DFT results

diamond cubic Si (Fd-3m), Au on Si's site next to Se on Si's site, net spin 1 μB at charge 0 and 0 μB at charge -1 | hybrid DFT (HSE06) | trap level Et − Ev (0/-): 0.97 eV | trap depth Ec − Et (0/-): 0.17 eV
wurtzite GaN (P63mc), phosphorus–manganese defect pair (P_N–Mn_Ga), in its lowest form at each charge | DD-r²SCAN (remark: not checked against measurements) | trap level Et − Ev (+/0): 1.30 eV | pressure coefficient of the energy separation from the VBM up to the (+1/0) level: 10 meV/GPa | pressure coefficient of EC − ε(+1/0): 27 meV/GPa
t-HfO2, cobalt in an interstitial position (Co_i) | r²SCAN with HSE06 band edges (remark: a lower state may be missing; less sure for a partly filled d or f shell; the host's gap may be too narrow) | trap level Et − Ev (6+/5+): 1.39 eV | trap depth Ec − Et (6+/5+): 4.98 eV | trap level Et − Ev (5+/3+): 2.07 eV | trap depth Ec − Et (5+/3+): 4.29 eV | trap level Et − Ev (3+/2+): 2.57 eV | trap depth Ec − Et (3+/2+): 3.80 eV
4H-SiC (P63mc), Ti on Si's site next to a vacancy of Si, on the hexagonal site of Si and the quasi-cubic site of Si, net spin 2 μB at charge 0 and 3 μB at charge -1, in a metastable form at charge 0 | DD-r²SCAN (remark: the same atoms are lower as another defect; may be a broken-symmetry spin state; the spin is unsure; the pair isn't bound at some charges) | trap level Et − Ev (0/-): 1.20 eV | trap depth Ec − Et (0/-): 2.30 eV